Computed values

According to DFT-r2SCAN, Al3Ba2Ca3Ge4 (P-62m) has a worst-axis resistivity scaling figure of merit ρ0 × λ of 66.2 ×10⁻¹⁶ Ω m².
According to DFT-r2SCAN, FeLaSc2 (P4/mmm) has a worst-axis resistivity scaling figure of merit ρ0 × λ of 26.5 ×10⁻¹⁶ Ω m² and a current spin polarization of 21 %.
According to DFT-r2SCAN, ordered NiIn0.5Ga0.5 (P63/mmc) has a worst-axis resistivity scaling figure of merit ρ0 × λ of 13.8 ×10⁻¹⁶ Ω m².
At the DFT-r2SCAN level, Sn8Sr (I4/mmm) shows a worst-axis resistivity scaling figure of merit ρ0 × λ of 15.5 ×10⁻¹⁶ Ω m².